Crystal; Symmetry; Functional; Result
CsBeF3; Pnma; r²SCAN; "highest lattice vibrational frequency 994 1/cm; maximum ωLO(Γ) 994 1/cm; ⟨ωph⟩ 325 1/cm; TD derived from the average phonon frequency 623 K; largest phonon band gap 63 1/cm; zero-point vibrational energy 60.4 meV per atom"
AuBaSeF; Cmme; r²SCAN; "highest lattice vibrational frequency 318 1/cm; maximum ωLO(Γ) 318 1/cm; ⟨ωph⟩ 130 1/cm; TD derived from the average phonon frequency 249 K; largest phonon band gap 28 1/cm; zero-point vibrational energy 24.2 meV per atom"
SnSbF5; Pbcm; r2SCAN+rVV10; "highest lattice vibrational frequency 564 1/cm; maximum ωLO(Γ) 564 1/cm; ⟨ωph⟩ 213 1/cm; TD derived from the average phonon frequency 409 K; largest phonon band gap 12 1/cm; zero-point vibrational energy 39.7 meV per atom"
Pt₂SeS; P4̄m2; r²SCAN; "highest lattice vibrational frequency 428 1/cm; maximum ωLO(Γ) 428 1/cm; ⟨ωph⟩ 207 1/cm; TD derived from the average phonon frequency 396 K; largest phonon band gap 50 1/cm; zero-point vibrational energy 38.4 meV per atom"
C₂H₃KS₃; P2₁/c; r2SCAN+rVV10; "highest lattice vibrational frequency 3121 1/cm; ⟨ωph⟩ 775 1/cm; TD derived from the average phonon frequency 1487 K; largest phonon band gap 1558 1/cm; zero-point vibrational energy 144.1 meV per atom; isochoric specific heat capacity (298 K) 0.819 kJ/(kg K)"
bismuth(III) sulfide; R3̄m; r2SCAN+rVV10; "highest lattice vibrational frequency 270 1/cm; ⟨ωph⟩ 149 1/cm; TD derived from the average phonon frequency 286 K; largest phonon band gap 0 1/cm; zero-point vibrational energy 27.7 meV per atom; isochoric specific heat capacity (298 K) 0.230 kJ/(kg K)"
LaAgOSe; P4/nmm; r²SCAN; "highest lattice vibrational frequency 524 1/cm; maximum ωLO(Γ) 524 1/cm; ⟨ωph⟩ 173 1/cm; TD derived from the average phonon frequency 332 K; largest phonon band gap 66 1/cm; zero-point vibrational energy 32.1 meV per atom"
ErPt2Si2; P4/nmm; r²SCAN; "highest lattice vibrational frequency 410 1/cm; ⟨ωph⟩ 186 1/cm; TD derived from the average phonon frequency 357 K; largest phonon band gap 130 1/cm; zero-point vibrational energy 34.6 meV per atom; isochoric specific heat capacity (298 K) 0.186 kJ/(kg K)"